Computed values

Formula  Space group  Case  Functional  Remark  Result  experiment
ZrSnSi2O8  I-4, No. 82  (001) biaxial strain, ε_∥ = +3%, ε_⊥ = 0  HSE06+BSE  -  E_b (lowest direct exciton) 0.548 eV; E_opt (first bright exciton) 3.544 eV; optical reflectance for 589 nm light 13.08 %; refractive index at 589 nm 2.133  -
TeO3  R-3c  -2.4% uniaxial strain along [0001]  HSE06+BSE  -  E_b (lowest direct exciton) 0.383 eV; refractive index n at 589 nm with electron-hole interaction 2.180  -
Mg2MoO5  C2, No. 5  -  HSE06+BSE  -  E_b (lowest direct exciton) 1.544 eV; E_opt (first bright exciton) 3.046 eV  -
CsCaSbCl6  P312, No. 149  (0001) plane strained biaxially by +1%  HSE06+BSE  -  E_b (lowest direct exciton) 1.216 eV; E_opt (first bright exciton) 3.239 eV; strong-absorption onset (α = 10 μm⁻¹) 3.094 eV; optical reflectance for 589 nm light 10.74 %; refractive index at 589 nm 1.975  -
wurtzite-derived Mg2PN3  -  -  HSE06+BSE  -  E_b (lowest direct exciton) 0.594 eV; refractive index n at 589 nm with electron-hole interaction 2.107  -
rock-salt CaO  Fm-3m  -3.6% biaxial strain in the (110) plane, other dimensions held  HSE06+BSE  -  E_b (lowest direct exciton) 0.432 eV; E_opt (first bright exciton) 5.105 eV; refractive index n at 589 nm with electron-hole interaction 2.011  unstrained CaO (Fm-3m): refractive index 1.838 (free lime in clinker)
AuAlS2  P4_2/m, No. 84  -  HSE06+BSE  -  E_b (lowest direct exciton) 0.852 eV; E_opt (first bright exciton) 4.234 eV; refractive index n at 589 nm with electron-hole interaction 2.257  -
strontium hexafluorotitanate (SrTiF6)  R-3m, No. 166  -  HSE06+BSE  -  E_b (lowest direct exciton) 2.917 eV; E_opt (first bright exciton) 4.465 eV; refractive index n at 589 nm with electron-hole interaction 1.666  -
carbon tetrabromide (CBr4)  C2/c, No. 15  pressurized to 8 GPa  HSE06+BSE  -  E_b (lowest direct exciton) 0.775 eV; refractive index n at 589 nm with electron-hole interaction 2.332  CBr4 (monoclinic, C2/c) at ambient pressure: refractive index 1.726 (at 589 nm, greatest principal value)
C8H18N2S4  C2/m  -  HSE06+BSE  -  E_b (lowest direct exciton) 2.243 eV  -
CS2  P42/mnm  -  HSE06+BSE  -  E_b (lowest direct exciton) 2.857 eV; E_opt (first bright exciton) 3.386 eV  -
TiSHBr  R3m  -  HSE06+BSE  -  E_b (lowest direct exciton) 0.295 eV; E_opt (first bright exciton) 1.903 eV; strong-absorption onset (α = 10 μm⁻¹) 1.801 eV  -
BaHfAsPO8  Cm, No. 8  (100) plane strained biaxially by +0.8%  HSE06+BSE  -  E_b (lowest direct exciton) 1.592 eV; E_opt (first bright exciton) 4.896 eV; refractive index n at 589 nm with electron-hole interaction 1.804  -
Tl2SnF2Cl4  C2/m  +2% biaxial strain in the (001) plane  HSE06+BSE  -  E_b (lowest direct exciton) 0.994 eV; E_opt (first bright exciton) 3.686 eV; refractive index n at 589 nm with electron-hole interaction 2.115  -
XeC2O4F2  C2/m, No. 12  -  HSE06+BSE  -  E_b (lowest direct exciton) 4.265 eV  -
BaLa2SnO6  R-3, No. 148  -  G0W0+BSE  doubtful  E_b (lowest direct exciton) 0.702 eV; E_opt (first bright exciton) 5.368 eV; refractive index n at 589 nm with electron-hole interaction 2.053  -